According to r²SCAN, the platinum palladium germanide PtPdGe2 in Pmn21, No. 31 has a longest distance from Pt to its first shell of neighbours of 3.007 Å.
According to GGA-PBEsol, Pt7Ni4 in P-1 has a longest distance from Pt to its first shell of neighbours of 2.752 Å.
At the r2SCAN+D3(BJ) level, Pt3Se4Te2 in Cm, No. 8 (under 4.5 GPa) shows a longest distance from Pt to its first shell of neighbours of 2.627 Å and a change in volume of -7.058 %.
According to r²SCAN, intermetallic Ti2Pt3Ni3 in Pmmm, No. 47 (+1% uniaxial deformation along [010]) has a longest distance from Pt to its first shell of neighbours of 2.736 Å and a mean transverse strain of -0.326 %.
At the r²SCAN level, B19 MoPt (+1% uniaxial deformation along [100]) shows a longest distance from Pt to its first shell of neighbours of 2.822 Å and a mean transverse strain of -0.225 %.
At the GGA-PBEsol level, intermetallic Fe2CoPt2Ni3 in Pmmm, No. 47 (-1.5% uniaxial deformation along [100]) shows a longest distance from Pt to its first shell of neighbours of 2.598 Å and a mean transverse strain of 0.537 %.
According to r²SCAN, intermetallic V3RhPt4 in Amm2, No. 38 (under 16 GPa) has a longest distance from Pt to its first shell of neighbours of 2.749 Å and a change in volume of -5.152 %.
According to r²SCAN, intermetallic Y4PtGa3 in Imm2, No. 44 (under 1.5 GPa) has a longest distance from Pt to its first shell of neighbours of 3.030 Å and a change in volume of -1.817 %.
At the GGA-PBEsol level, Fe2Mn3Pt2Ni in Pmm2 (+1.5% biaxial strain in the (001) plane) shows a longest distance from Pt to its first shell of neighbours of 2.969 Å and a strain normal to the (001) plane of -2.296 %.
According to GGA-PBEsol, intermetallic MnFePtNi in Pmmm, No. 47 ((001)-plane biaxial strain: +1.5%) has a longest distance from Pt to its first shell of neighbours of 2.620 Å and a strain normal to the (001) plane of -1.526 %.
According to r²SCAN, intermetallic Ru3Pt2Ag in Cm, No. 8 ((001)-plane biaxial strain: +1%) has a longest distance from Pt to its first shell of neighbours of 2.871 Å and a strain normal to the (001) plane of -0.720 %.
According to r²SCAN, Ti3Pt3Ge2Si in Imm2 (+1.6% biaxial strain in the (001) plane) has a longest distance from Pt to its first shell of neighbours of 2.627 Å and a strain normal to the (001) plane of -1.838 %.